Calculated properties

At the PBEsol level, cubic SnIn4S4 (Pa-3) shows a min. optical phonon freq. at Γ (imag. as negative) of 37.53 cm-1.